SiH2 adsorbed on Ir(111)-(2×2)-O with 0.25 ML O in fcc hollows, coverage 0.98 per nm², reacted: split into SiH (on Ir and O) and H (on Ir), 1 Si-H bond opened; RPBE (remark: not checked against measurements; other products may be lower); reactive adsorption energy relative to the gas-phase molecule (negative = exothermic): -4.83 eV
atomic N adsorbed on α-cristobalite SiO2(101) with 4.9 Si-CH3 per nm², coverage 0.61 per nm², reacted: CH3N (with CH3 from the surface, on Si); r2SCAN+rVV10 (remark: not checked against measurements; other products may be lower); reactive adsorption energy relative to the gas-phase molecule (negative = exothermic): -3.69 eV
SiH2Cl2(ads) on a-InGaZnO4, OH site density 6.9 /nm², coverage 0.86 per nm², reacted: split into SiH2Cl (on O) and Cl (on Ga), 1 Si-Cl bond opened; ωB97M-V//r2SCAN+rVV10 (remark: not checked against measurements; one small patch, and a learned potential made the glass; the surface is metastable, as it has a lower form; other products may be lower); reactive adsorption energy relative to the gas-phase molecule (negative = exothermic): -2.32 eV
AlMe3 adsorbed on fluorinated anatase TiO2(101), with 5.2 terminal F and 5.2 bridging F per nm², coverage 0.86 per nm², reacted: split into AlCH3 (on F) and C2H6 (unbound), 2 Al-C bonds opened and 1 C-C bond formed; r2SCAN+rVV10 (remark: not checked against measurements; electrons probably enter the slab's conduction band, so it's sensitive to the cell and method; counts from the monomer, though the vapour can be largely dimers; other products may be lower); reactive adsorption energy relative to the gas-phase molecule (negative = exothermic): -3.85 eV
GeCl4 on an otherwise clean Mo(110) surface, coverage 0.89 per nm², reacted: split into Ge (on Mo) and 4 × Cl (on Mo), 4 Ge-Cl bonds opened; vdW-DF2 (remark: the same calculation in r2SCAN+rVV10 missed its lab check); reactive adsorption energy relative to the gas-phase molecule (negative = exothermic): -7.07 eV
trisilylamine adsorbed on hydroxylated wurtzite ZnO(10-10), with 3.0 terminal OH, 3.0 bridging OH and 3.0 H2O per nm², coverage 0.75 per nm², reacted: split into Si3NOH9 (with OH from the surface, unbound) and H (on Zn), 1 Si-H bond opened; r2SCAN+rVV10 (remark: not checked against measurements; other products may be lower); reactive adsorption energy relative to the gas-phase molecule (negative = exothermic): -1.02 eV
BF3 on an unpassivated Si(100) wafer surface, p(2×2) with buckled dimers, coverage 0.85 per nm², reacted: split into BF2 (on Si) and F (on Si), 1 B-F bond opened; RPBE-D3//r2SCAN+rVV10 (remark: the same calculation in r2SCAN+rVV10 missed its lab check; other products may be lower); reactive adsorption energy relative to the gas-phase molecule (negative = exothermic): -1.34 eV
SiH2(NMe2)2 adsorbed on bare Co(0001), coverage 1.19 per nm², reacted: split into SiC4H13N2 (on Co) and H (on Co), 1 Si-H bond opened; r2SCAN+rVV10 (remark: this method missed its lab check; other products may be lower); reactive adsorption energy relative to the gas-phase molecule (negative = exothermic): -2.91 eV